Simulation summary

When BaMgAg2Al (I-4m2) (+1% uniaxial strain along [110]) is calculated with r2SCAN, the volume is 25 Å³ per atom.